Calculated properties

* ordered Cd2Si0.5Ge0.5Se4 (No. 38): DFT-r2SCAN computed energy band gap 1.8 eV
* Hf4CrN5 (R-3m), neutral N vacancy (site 1 of 3), 40-atom cell: DFT-PBEsol DOS near E_F (about ±0.4 eV) 0.286 states/eV per atom, spin polarization near E_F -17.09 %, total spin magnetic moment of the cell 7.488 μB, maximum atom-resolved spin moment 1.819 μB
* cubic niobium carbide, C-site N, on 1 of 27 sublattice sites: DFT-r2SCAN (remark: doubtful) substitution energy E_sub -1.2 eV
* TiNb2Si2 (No. 127), Si-site In, on 1 of 12 sublattice sites: DFT-HSE06 DOS near E_F (about ±0.4 eV) 0.233 states/eV per atom
* FeCoAl (No. 156), neutral Fe on the Co site (8-fold site), 36-atom supercell, referenced to the pure elements: DFT-r2SCAN (remark: doubtful: a reported test of magnetic order or of stability may not show what is said of it) E_f 0.3 eV
* BaMgBiH (P3m1), (11-20) surface, 4.8 Å film: HISS (remark: doubtful: it includes the strain energy of another functional's geometry) surface energy γ 0.6 J m⁻²
* ordered Tl2S0.5Se0.5 (No. 12), (010) surface, film thickness 6.5 Å: PET-OMat-S (machine-learned potential) surface energy γ 0.2 J m⁻²
* SnGeCSi5 (No. 16): DFT-HSE06 (remark: doubtful: it includes the strain energy of another functional's geometry) heat of formation 0.3 eV/atom
* WHfTeS3 (No. 8): r²SCAN+rVV10 theoretical density 7.278 g/cm³, mean nearest-neighbor separation 2.496 angstrom, lattice parameter a 13.97 angstrom, lattice parameter b 3.449 angstrom, c 6.048 angstrom, conventional unit cell angle β 113.4 °
* MnP-type tungsten phosphide: r²SCAN+D3(BJ) DOS near E_F (about ±0.4 eV) 0.413 states/eV per atom
* RbK2ReO4 (No. 82): revPBE0 computed energy band gap 4.0 eV
* ordered Al0.75Ga0.25Sb0.25As0.75 (No. 160): DFT-r2SCAN hole effective mass (harmonic mean over directions) 0.203 m₀, modulus of rigidity (Hill average) 41.62 GPa, Hill Young's modulus E_H 104.0 GPa, energy of mixing ΔE_mix (reference states: Al3GaSb4 and Al3GaAs4, both in space group P-43m) 31.52 meV per atom, Poisson's ratio ν_H in the Hill approximation 0.249, Vickers hardness predicted by an empirical model 6.284 GPa
* CrGeO4 (No. 109), (100) surface, film thickness 9.3 Å: DFT (LDA) vacuum work function 5.9 eV
* ZnIn2SnSb4 (No. 121), (100) surface, film thickness 12.8 Å: DFT-PBEsol surface energy γ 0.7 J m⁻²
* Cs3FeBr5 (I4/mcm), Te substituting for Br (next to 1 Fe), 1 in 20: DFT-r2SCAN total spin magnetic moment of the cell 17 μB, maximum atom-resolved spin moment 3.708 μB
* In2Ga2N3As (No. 8), (010) surface, film thickness 5.1 Å: DFT-HSE06 computed energy band gap 1.3 eV
* HfAuAg, film with its surfaces parallel to the (110) planes, about 8 Å thick, with copper in place of the outermost silver: DFT (LDA) DOS near E_F (about ±0.2 eV) 0.655 states/eV per atom
* ordered In0.6Ga0.4P0.4As0.6 (No. 8): DFT-PBEsol modulus of rigidity (Hill average) 34.34 GPa, Hill Young's modulus E_H 87.55 GPa, Poisson's ratio ν_H in the Hill approximation 0.275, Vickers hardness predicted by an empirical model 5.186 GPa, polycrystalline longitudinal elastic wave velocity v_l 4.621 km/s
* IrNiCu2 (P4mm), (110) surface, 3.7 Å film: DFT-PBEsol computed energy band gap 0.0 eV
* La2YSn (No. 123): PET-OMat-S (machine-learned potential) stiffness matrix element C44 33.24 GPa, Poisson's ratio ν_H in the Hill approximation 0.271
* TaW3S7Te (No. 1), S-site Br (site 3 of 7), on 1 of 14 sublattice sites: optB88-vdW DOS near E_F (about ±0.4 eV) 0.209 states/eV per atom
* CsCo3O6 (No. 12), (010) surface, film thickness 8.4 Å: DFT-r2SCAN IP 5.6 eV
* Y6Cu2Zn3Ag (No. 107): PET-OMAD-S (machine-learned potential) transverse acoustic velocity v_T in polycrystalline form 2.211 km/s, Θ_D (elastic) 264.6 K
* Mn3FeSi4 (No. 146), Fe-site Au, on 1 of 4 sublattice sites: DFT (LDA) DOS near E_F (about ±0.4 eV) 0.908 states/eV per atom, spin polarization near E_F -8.06 %, total spin magnetic moment of the cell 6.222 μB, maximum atom-resolved spin moment 0.562 μB
* ZnSb2 (No. 96), (001) surface, film thickness 10.5 Å: PET-OMat-S+D3(BJ) (machine-learned potential) surface energy γ 0.4 J m⁻²
* YRhZn (No. 189): MACE-MPA-0 (machine-learned potential) stiffness matrix element C44 45.68 GPa, Poisson's ratio ν_H in the Hill approximation 0.328, polycrystalline longitudinal elastic wave velocity v_l 4.110 km/s, transverse acoustic velocity v_T in polycrystalline form 2.080 km/s, Θ_D (elastic) 259.2 K
* La2Au3Al4Ge (No. 115), neutral missing Al atom (site 2 of 3), 30-atom supercell, referenced to the pure elements: DFT-PBEsol E_f 2.3 eV
* ordered BaIn0.5Ga3.5 (No. 115), neutral missing Ga atom (site 2 of 5), 30-atom supercell, referenced to the pure elements: AM05 (remark: doubtful: it includes the strain energy of another functional's geometry) E_f 0.9 eV
* KHoS2 (R-3m), (11-20) surface, 4.0 Å film: DFT-HSE06 (remark: not the ground state) IP 5.8 eV
* TaZn7 (No. 225), neutral Ta on the Zn site (next to 12 Zn), in the tantalum-rich limit, using a cell of 32 atoms: DFT-HSE06 (remark: doubtful: it includes the strain energy of another functional's geometry) E_f 0.0 eV
* Y2Co3Ge (No. 166), neutral C in an interstitial position, 24 atoms/cell: DFT-PBEsol (remark: doubtful: the cells may be in different spin or electronic states, so their differences needn't come from the stated change) DOS near E_F (about ±0.4 eV) 0.922 states/eV per atom
* SrMgCu2 (No. 194), neutral interstitial Cu, 32 atoms/cell: DFT (LDA) DOS near E_F (about ±0.4 eV) 0.461 states/eV per atom